formula	symmetry	case	functional	remark	surface energy [J m-2]
ZrTiNbN3	I4mm	(110) surface, 8.8 Å film	DFT-r2SCAN	-	1.4
MnSi<sub>2</sub>	I4/mmm	(0 0 1) face, 3.7 Å film	DFT-PBEsol	-	2.3
Ga<sub>3</sub>N<sub>2</sub>P	P3m1	(11-20) face, 10.2 Å film	DFT-HSE06	doubtful: it includes the strain energy of another functional's geometry	0.5
BiTeS	C2/m	(0 1 0) face, 4.3 Å film	DFT-PBEsol	-	0.3
LaYAgCu	F-43m	(1 1 0) face, 5.1 Å film	PET-OMAD-S (machine-learned potential)	-	0.8
Ca4Mg	P-421c	(110) surface, 19.9 Å film	DFT-r2SCAN	-	0.5
Hf<sub>4</sub>CuZn	P4/mcc	(1 0 1) face, 5.9 Å film	DFT-PBEsol	-	2.0
V<sub>5</sub>Cr<sub>4</sub>	I4/mmm	(1 0 0) face, 8.7 Å film	DFT-HSE06	doubtful: it includes the strain energy of another functional's geometry	3.6
Fe<sub>3</sub>AlGe	R-3m	(10-11) face, 4.2 Å film	DFT-PBEsol	-	2.1
TaFeSi	Pnma	(1 0 0) face, 12.2 Å film	PET-OMat-S (machine-learned potential)	-	3.0
YCuBi2	P4/nmm	(100) surface, 4.5-Å-thick slab	DFT-HSE06	doubtful: it includes the strain energy of another functional's geometry	0.5
Cd<sub>2</sub>ZnSe<sub>3</sub>	Imm2	(0 1 0) face, 18.9 Å film	HSE12	doubtful: it includes the strain energy of another functional's geometry	0.3
In4NP3	P3m1	(11-20) surface, 8.0 Å film	PET-OMat-S+D3(BJ) (machine-learned potential)	-	0.6
Hf<sub>6</sub>GaBi<sub>2</sub>	P-62m	(10-10) face, 19.7 Å film	SevenNet-l3i5 (machine-learned potential)	-	0.8
AuSn	Pnma	(1 0 0) face, 8.7 Å film	r2SCAN+rVV10	-	0.9
Sc<sub>2</sub>RuPd	P4/mmm	(1 1 0) face, 6.8 Å film	PET-MAD-S 1.6 (machine-learned potential)	-	1.9
CaScSe2	R-3m	(11-20) surface, 5.9 Å film	DFT-HSE06	doubtful: it includes the strain energy of another functional's geometry	0.8
In<sub>2</sub>BiO<sub>5</sub>	C2/c	(1 1 0) face, 10.0 Å film	DFT-HSE06	doubtful: it includes the strain energy of another functional's geometry	0.9
Ni<sub>3</sub>CuSn<sub>3</sub>	Cm	(0 1 0) face, 10.1 Å film	DFT-HSE06	doubtful: it includes the strain energy of another functional's geometry	1.2
InSn<sub>3</sub>	P-6m2	(11-20) face, 6.6 Å film	DFT-r2SCAN	doubtful: it includes the strain energy of another functional's geometry	0.2
Ca<sub>6</sub>ZnGa	I4/mmm	(1 0 0) face, 5.2 Å film	DFT-HSE06	doubtful: it includes the strain energy of another functional's geometry	0.5
BaAu<sub>3</sub>Si	I4mm	(1 0 0) face, 9.3 Å film	DFT-HSE06	doubtful: it includes the strain energy of another functional's geometry	0.7
Sc<sub>2</sub>NiAl<sub>4</sub>Ge<sub>2</sub>	I4/mmm	(0 0 1) face, 9.3 Å film	DFT-r2SCAN	-	1.1
Cs<sub>2</sub>CaCdI<sub>6</sub>	P-3m1	(10-10) face, 7.1 Å film	DFT (LDA)	doubtful: it includes the strain energy of another functional's geometry	0.1